DFT results

At the r2SCAN+U+rVV10 level, the (110) surface of tetragonal TiSnO3 (space group P4mm) shows a surface energy of 1.1 J/m².

According to r²SCAN, FeTaB (space group P6̄2m, No. 189) has a largest atomic moment of 1.64 μB, a magnetisation of 0.12 T, a size of the spin polarisation at Fermi level of 28 % and a lead of parallel spins over the best other order of -107 meV per magnetic atom.

According to r²SCAN, ZnNi₃La₂ (space group R3̄m, No. 166) has a density of 8.28 g/cm³, an energy above competing phases of 109 meV/atom, a cohesive energy of 4.10 eV/atom and a states at Fermi level of 1.00 per eV per atom.

At the r²SCAN level, Ca2Al2Sn2O9 (space group Pbcn) shows a shear modulus of 67 GPa and a Young's modulus of 173 GPa.

According to RPBE, the (0001) surface plane of Sn₄AgSe₈ (space group R3̄m, No. 166) has a work function of 4.6 eV.

At the r²SCAN level, a neutral vacancy on the Pd sublattice in Pd₁₂Sr₂Si₇ (space group P6̄, No. 174) shows a change of the net moment by a vacancy of 0.00 μB.

At the r²SCAN level, the (103) surface of LuNiRu (space group Imma) (no spin) shows a surface energy of 2.1 J/m².

According to G0W0 with spin-orbit coupling, HgRb₂Se₂ (space group Ibam, No. 72) has a computed band gap of 2.7 eV.

According to r²SCAN, the (010) surface plane of Al₃Fe₃Mn₂ (space group Immm, No. 71) has a work function of 4.2 eV.

According to r²SCAN, ScNbNi6 (space group P63/mmc) has a volume of 12 Å³ per atom.

According to r²SCAN, a neutral O vacancy in Ba4Nb3O10 (space group I4/mmm) has a change of the net moment by a vacancy of 1.25 μB.

When SrBi2Ta2O9 (Cmc21) is measured, the band gap is 3.94 eV (photoconductivity). At the HSE06 level, strontium bismuth tantalate (space group I4/mmm, No. 139) shows a computed band gap of 3.6 eV.

Experimentally, AlCa3Sb3 (Pnma) has a density of 4.14 g/cm³ (theoretical density from unit cell). According to r2SCAN+rVV10, AlCa₃Sb₃ (space group Pnma, No. 62) has a density of 4.15 g/cm³, an energy above competing phases of -13 meV/atom and a cohesive energy of 3.70 eV/atom.

According to r²SCAN, La in dilute solid solution in RhNb₂Hf₂ (space group I4/mmm, No. 139) has a heat of solution of La of 1.42 eV, a heat of solution of La at saturation of 1.48 eV and a change of volume by one atom of La of 8.8 Å³.

According to r²SCAN, SnNbTi₂ (space group Cmcm, No. 63) has a formation energy of -0.4 eV per atom.

According to r²SCAN, NbMn2Pd9 (space group P4/mmm) has a formation energy of -0.4 eV per atom.

According to r2SCAN+rVV10, the (110) surface plane of AlIn₇P₈ (space group F4̄3m, No. 216) has a semilocal electron affinity of 4.12 eV and a semilocal ionisation energy of 5.47 eV.

According to r²SCAN, the (0001) surface plane of Ag₂Ba (space group P6/mmm, No. 191) has a surface energy of 0.7 J/m².

At the r²SCAN level, BeFe₅ (space group Cmmm, No. 65) shows a largest atomic moment of 2.72 μB, a magnetisation of 2.21 T, a size of the spin polarisation at Fermi level of 21 % and a lead of parallel spins over the best other order of 145 meV per magnetic atom.

According to r²SCAN, the (101̄) surface plane of Mo₂Nb₅Ta₅ (space group C2/m, No. 12) has a work function of 3.9 eV.

At the r²SCAN level, Ca₃BO₃P (space group P6₃/mmc, No. 194) shows a magnetic moment of 0.0 μB per atom.

At the r²SCAN level, Al₈Zr₁₂N₃ (space group R32, No. 155) (remark: the magnetic order is undecided) shows a magnetic moment of 0.1 μB per atom.

At the r²SCAN level, the (101) surface of Ca2TiO4 (space group Pbam) shows a surface energy of 0.9 J/m².

Measurements on MgSe (zincblende, F-43m) find a band gap of 4.0 eV. According to r2SCAN+rVV10, wurtzite magnesium selenide (space group P6₃mc, No. 186) has a computed least direct gap of 3.33 eV.